Computed values

Formula; Space group; Case; Method; Remark; Result
molybdenum monophosphide; P-6m2, #187; freestanding 1.12-nm-thick (10-10)-oriented thin film, non-symmetric slab, 8 layers of atoms, phosphorus-terminated upper face decorated with ordered fluorine adatoms at an areal density of 9.7 nm⁻²; r²SCAN; this method missed its lab check on elements' work functions; average work function of the top and bottom surfaces 5.05 eV
O adsorbed on clean Ru(0001), coverage 4.0 nm⁻²; -; A = 0.76 nm² per surface cell; rev-vdW-DF2//r2SCAN+rVV10; r2SCAN+rVV10 missed its lab check on level shifts; "work function Φ 5.43 eV; work function change upon surface modification 0.19 eV"